Simulation summary

optB88-vdW//r²SCAN+rVV10 gives a full inhibitor layer of aniline (bound by aniline + Cl* → C6H6N* + HCl) on dimerized Si(100)-(2×1) surface saturated with one Cl atom per dimer atom (grafting density 3.4 molecules/nm², 1.18 nm² simulation cell) (remark: r2SCAN+rVV10 missed its lab check on layers' densities and losses; this layer may not form) a mean ΔEr per molecule of 0.04 eV and a reaction energy for re-adsorption of the most weakly bound molecule of -0.18 eV. rev-vdW-DF2 predicts that the surface reaction SiN_ads → N_ads + Si_ads on the mixed Co–Si termination of CoSi(100) (remark: the saddle has no imaginary mode on a rigid slab) has a TS N···Si distance (bond cleavage) of 2.97 Å, a net adsorbate charge at the transition state from Bader analysis of -1.57 e and a ΔZPE‡ (forward) of -0.02 eV. PBE0-D3(BJ)//ωB97X-D3(BJ) gives neutral loss of OAc on electron ionization of gaseous Al(OAc)3 (products: Al(OAc)2⁺ + OAc + 2 e⁻) (remark: not checked against measurements) a thermodynamic threshold energy at 0 K of 11.18 eV. a mean-field microkinetic model on rev-vdW-DF2 (worse than guessing on published processes) predicts that non-plasma ALD of iridium on (111)-oriented iridium with N2H4 dosed after each (MeCp)Ir(CHD) pulse (doses: 10 Pa for 2 s then 100 Pa for 10 s, with 5 s purges, chd: 1,3-cyclohexadiene) (remark: this model missed its lab check; the model has no sink for the precursor's carbon, so any that stays limits growth; no sign that the precursor is stable; the precursor may go on decomposing, so the real window may end far lower; the film may be impure) has an ALD window upper limit (scan range 50–400 °C) of 400 °C. HSE06 predicts that near-interfacial O_i defect in an a-HfO2/a-InGaZnO4 stack (0.5 Å into the amorphous HfO2 from interface 1, bonded to 1 O + 1 Zn at charge +2, bonded to 1 Hf + 1 In + 1 Zn at charge -2) (remark: one site in one model; a broken-symmetry spin state; its depth differs with its charge; this method missed its lab check) has an effective correlation energy U_eff at charge state +1 of 0.62 eV. transition-state theory on rev-vdW-DF2//r²SCAN+rVV10 predicts that the reaction Hf(NMe2)4 → Hf(NMe2)3* + NMe2* (Hf(NMe2)4 = tetrakis(dimethylamido)hafnium) at a full inhibitor layer of aniline (bound by aniline + OH* → C6H6N* + H2O; 2.7 per nm²) on amorphous MoO3 with 4.1 OH per nm² (a model of molybdenum's native oxide) (1.46 nm² cell, gas at 10 Pa) (remark: not checked against measurements; a structure isn't fully relaxed; from a constrained structure, not a true saddle; its electronic state is in doubt; one patch of a glass that a learned potential made; with estimated vibrations) has a common logarithm of the forward reaction rate coefficient (per second, from the adsorbed state) at 250 °C of 8.2. ωB97M-V//ωB97X-D3(BJ) predicts that gaseous InMe(SH)⁺ (cation of: methyl(sulfanyl)indium) has a multiplicity of the most stable spin state of 1. r²SCAN ΔSCF on r²SCAN+rVV10 geometries predicts that a surface Hf atom (bonded to 7 O; 1.8 Å below the adsorbate-free surface's top heavy atom) beside reacted SiMe3(OMe) (split into C3H9Si (on O) and CH3O (on Hf)) on hydroxylated monoclinic HfO2(-111) surface (2.3 terminal OH/nm², 2.3 bridging OH/nm²) (θ = 0.76 nm⁻²) (remark: its lab check passed, but had no case like this; other products may be lower; less sure for a transition metal in a compound) has a ΔEB(Hf 4f7/2) relative to the substrate line of 0.17 eV, a Hf 4f7/2 BE shift from the substrate line (initial-state part only) of 0.11 eV and a final-state contribution to the Hf 4f7/2 core-level shift relative to the substrate peak of 0.06 eV.